DFT results

r2SCAN+U run on SrZnNi(PO4)2 (P-1), at 300 K finished: ω at 50% κph accumulation (100 nm grains) = 63 1/cm, ω at 90% κph accumulation (100 nm grains) = 160 1/cm
r2SCAN+rVV10 run on BaI2 (P-62m, #189), evaluated at temperature T = 300 K finished: ω at 50% κph accumulation (100 nm grains) = 35 1/cm, ω at 90% κph accumulation (100 nm grains) = 91 1/cm
r²SCAN run on Ba2AlTaO6 (Fm-3m, #225), evaluated at temperature T = 300 K finished: ω at 50% κph accumulation (100 nm grains) = 94 1/cm, ω at 90% κph accumulation (100 nm grains) = 335 1/cm
r2SCAN+rVV10 run on Mg2Al2Se5 (P-3m1, #164), evaluated at temperature T = 600 K finished: ω at 50% κph accumulation (100 nm grains) = 73 1/cm, ω at 90% κph accumulation (100 nm grains) = 124 1/cm
r2SCAN+rVV10 run on MgGa2Se4 (I-4), at 600 K finished: ω at 50% κph accumulation (100 nm grains) = 46 1/cm, ω at 90% κph accumulation (100 nm grains) = 97 1/cm
r2SCAN+rVV10 run on ordered Sr0.75Ca0.25S (Cmmm, #65), evaluated at temperature T = 300 K finished: ω at 50% κph accumulation (100 nm grains) = 85 1/cm, ω at 90% κph accumulation (100 nm grains) = 165 1/cm
r²SCAN run on Ba2WMoO8 (I-4, #82), evaluated at temperature T = 300 K finished: ω at 50% κph accumulation (100 nm grains) = 50 1/cm, ω at 90% κph accumulation (100 nm grains) = 188 1/cm
r2SCAN+rVV10 run on Cd2Sn2As3P (C2, #5), evaluated at temperature T = 600 K finished: ω at 50% κph accumulation (100 nm grains) = 39 1/cm, ω at 90% κph accumulation (100 nm grains) = 104 1/cm